Simulation summary

Crystal & Symmetry & Method & Result \\
\hline
tetragonal Cl1 F2 In1 & P4$_2$/mnm, tetragonal & DFT (r2SCAN) & mean Bader basin volume (In) 12.0 Å³; mean Bader basin volume (Cl) 28.5 Å³; mean Bader basin volume (F) 15.1 Å³ \\
rhombohedral Al3 La2 Mn1 & R$\bar{3}$m, rhombohedral & DFT (r2SCAN) & mean Bader basin volume (La) 23.7 Å³; mean Bader basin volume (Mn) 20.2 Å³; mean Bader basin volume (Al) 22.2 Å³ \\
Ca3Cu2Au4 & C2/m & DFT (r2SCAN) & mean Bader basin volume (Ca) 13.8 Å³; mean Bader basin volume (Cu) 17.0 Å³; mean Bader basin volume (Au) 28.9 Å³ \\
AgS2IO8 & C2/m & r2SCAN+rVV10 & mean Bader basin volume (Ag) 18.0 Å³; mean Bader basin volume (S) 3.6 Å³; mean Bader basin volume (I) 24.6 Å³; mean Bader basin volume (O) 14.4 Å³ \\